{"formula": "Remeika phase Gd3Co4Sn13", "xc": "DFT (r2SCAN)", "E_form [eV atom⁻¹]": -0.25}
{"formula": "lithium lanthanum plutonium selenide Li3La2PuSe6", "sg": "C2/m", "xc": "r²SCAN+rVV10", "hole mass parallel to the c-axis [mₑ]": 22, "mh* normal to the bc plane [mₑ]": 47}
{"formula": "Ce3NbO4S3", "sg": "Pbam", "xc": "DFT (r2SCAN)", "magnetisation μ0M [T]": 0.18}
{"formula": "scandium zirconium titanium antimonide ScZrTi2Sb2", "sg": "I4mm", "xc": "DFT (r2SCAN)", "average QTAIM charge of Sc [e]": 1.44, "average QTAIM charge of Zr [e]": 1.15, "average QTAIM charge of Ti [e]": 0.69, "average QTAIM charge of Sb [e]": -1.98}
{"formula": "La-Th-Ni compound LaThNi2", "sg": "P21/m", "xc": "DFT (r2SCAN)", "density of states at the Fermi level with spin-orbit coupling [per eV per atom]": 0.76}
{"formula": "strontium platinum silicide SrPt5Si2", "sg": "Immm", "xc": "DFT (r2SCAN)", "modulus of elasticity in shear [GPa]": 70.6, "tensile modulus [GPa]": 185, "Poisson's ratio": 0.31, "density [g/cm^3]": 13.6, "bulk modulus of elasticity [GPa]": 159, "universal anisotropy": 0.55}
{"formula": "Ba2Cu2CmNbO8", "sg": "P4/mmm", "xc": "r²SCAN+U", "barium electric field gradient (Vzz) [×10²¹ V/m²]": 3.54, "η of the EFG at Ba": 0.00, "Ba quadrupolar coupling magnitude [MHz]": 20.2, "highest ν_NQR(Ba) [MHz]": 10.1, "copper electric field gradient (Vzz) [×10²¹ V/m²]": -12.6, "η of the EFG at Cu": 0.01}
{"formula": "ScZrFe2Ge2C", "sg": "Cm", "xc": "DFT (r2SCAN)", "avg. Bader vol. (Sc) [Å3]": 10.8, "avg. Bader vol. (Zr) [Å3]": 13.9, "avg. Bader vol. (Fe) [Å3]": 12.1, "avg. Bader vol. (Ge) [Å3]": 20.5, "avg. Bader vol. (C) [Å3]": 13.2}
{"formula": "Rb2BeGeCl6", "sg": "R3m", "xc": "r²SCAN+rVV10", "DOS effective mass md* of the conduction band [mₑ]": 0.96, "Nc at room temperature [cm^-3]": 2.3e+19, "energy distance from the lowest conduction band to the next [eV]": 1.10, "hole effective mass [mₑ]": 2.7, "hole density-of-states effective mass [mₑ]": 9.8, "effective density of states in the valence band at room temperature [cm^-3]": 7.7e+20}
{"formula": "Y-Mn-Co compound Y3MnCo8", "sg": "R3m", "xc": "DFT (r2SCAN)", "magnetization M [μ_B/atom]": 1.19}
{"formula": "Cu2ZnSnTe2Se2", "sg": "Fmm2", "xc": "r²SCAN+rVV10", "elastic stiffness C11 [GPa]": 97.2, "elastic stiffness C12 [GPa]": 29.6, "elastic stiffness C13 [GPa]": 49.7, "elastic stiffness C22 [GPa]": 104, "elastic stiffness C23 [GPa]": 49.3, "elastic stiffness C33 [GPa]": 80.9}
{"formula": "hafnium niobium telluride HfNbTe4", "sg": "P-3m1", "xc": "r²SCAN+rVV10", "R at λ = 450 nm [%]": 29, "R at λ = 550 nm [%]": 32, "R at λ = 633 nm [%]": 45, "R at λ = 650 nm [%]": 48}